| Formula | Space group | System | Method | Remark | Result |
|---|---|---|---|---|---|
| rhombohedral LaAlO3 | - | nitrogen dopant on an oxygen site (NO), overall spin moment 0 μB when the defect charge is +3, 1 μB when it is +2, metastable arrangement when it is +2 | HISS | it has rearranged away from the named sites; one charge is never the lowest (negative U); such values missed their lab check | E_opt (vertical), electron photoionization to the conduction band from charge +2 2.57 eV; Eem^vert (h⁺ capture, initial q = +2) 3.59 eV |
| monoclinic ZrO2 | P21/c, monoclinic | tin dopant on a zirconium site (SnZr), spin-polarized, total moment 1 μB at charge state -1 and 0 μB at charge state -2 | r²SCAN | one charge is never the lowest (negative U); such energies were too low in their lab check | E_opt (vertical), electron photoionization to the conduction band from charge -2 1.71 eV |
| cubic C | Fd-3m, cubic | hydrogen interstitial next to a substitutional sulfur impurity (H_i–S_C), spin-polarized, total moment 1 μB at charge state 0 and 0 μB at charge state -1 | HSE06 | such energies were too low in their lab check | E_opt (vertical), electron photoionization to the conduction band from charge -1 0.36 eV; Eem^vert (h⁺ capture, initial q = -1) 4.94 eV |
| ordered Hf0.5Zr0.5O2 | Pc, monoclinic | hydrogen interstitial next to an yttrium dopant on a zirconium site (H_i–Y_Zr), spin-polarized, total moment 0 μB at charge state 0 and 1 μB at charge state -1 | HSE06 | one charge is never the lowest (negative U); such energies were too low in their lab check | E_opt (vertical), electron photoionization to the conduction band from charge -1 1.38 eV |
| tetragonal SrTiO3 | - | manganese dopant on a titanium site (MnTi), spin-polarized, total moment 4 μB at charge state -1 and 5 μB at charge state -2 | r²SCAN | one charge would lose its carrier to a band; depends on the cell's size; may include a distortion of the host itself; such energies were too low in their lab check | E_opt (vertical), electron photoionization to the conduction band from charge -2 0.97 eV; Eem^vert (h⁺ capture, initial q = -2) 1.33 eV |
| ZB InP | - | chromium dopant on an indium site (CrIn), spin-polarized, total moment 3 μB at charge state 0 and 4 μB at charge state -1 | r²SCAN | such energies were too low in their lab check | E_opt (vertical), electron photoionization to the conduction band from charge -1 0.34 eV; Eem^vert (h⁺ capture, initial q = -1) 0.69 eV; vertical absorption energy for exciting a valence band electron to the defect at charge 0 1.01 eV |